Simulation summary

formula; space group; system; method; remark; result
CsZnBAs2O8; P-1; -; LDA; -; electron effective mass m* 0.51 m_e
Cu2InAlO4; P-3m1; (10-10) surface plane, 5.3 Å film; PBEsol; -; surface energy 0.67 J/m^2
LaBN2; P-1; neutral B interstitial, 24-atom cell; RPBE+D3; -; "total spin magnetic moment of the cell 1 μB; largest single-site spin moment (m_max) 0.179 μB"
BaSrTiNbO6; F-43m; -; AM05; -; cell volume per atom 12.8 Å³/atom
Hg2PbSn; Cmmm; -; PBEsol; -; ΔHf 0.00 eV per atom
Na2ReI3Br3; -; ultrathin sheet; r2SCAN; -; largest single-site spin moment (m_max) 2.518 μB
Ga3PAsSb; P3m1; (11-20) surface plane, 8.1 Å film; PBEsol; -; electron affinity 4.07 eV
Nb2CN; C2/m; -; RPBE; -; calculated bandgap energy 0.00 eV
InAlS3; Cm; sheet, 2 layers; PBE+D3(BJ); doubtful; valence band maximum below the vacuum level 6.51 eV
θ-Al2O3; C2/m; (100) surface, 5.8 Å film; PBE; -; "nearest-neighbor distance averaged over all atoms 1.806 Å; vertical distance between the film's topmost and bottommost nuclei 3.948 Å; shortest interatomic distance d_min 1.788 Å"
Sc3InAl2Sb6; P4mm; neutral antisite Al on the In sublattice, 48-atom cell, from the pure elements; LDA; doubtful: it includes the strain energy of another functional's geometry; defect formation energy 0.03 eV
Sc2Al3InN6; C2/m; -; LDA; doubtful: it includes the strain energy of another functional's geometry; ΔE_mix vs. C2/m Sc5InN6 and C2/m Al5InN6 138.3 meV per atom
InGaAlN3; P3m1; (11-20) surface plane, 9.9 Å film; PBE; -; valence band maximum below the vacuum level 5.30 eV
ZrS2; P2_1/c; (010) surface plane, 12.7 Å film; PBEsol; -; electron affinity 3.42 eV
PtPd2NiSi4; Pm; -; PBE; doubtful: it includes the strain energy of another functional's geometry; ΔHf -0.53 eV per atom
In5P3Sb2; Cm; -; PBE+D3; doubtful: it includes the strain energy of another functional's geometry; ΔHf -0.17 eV per atom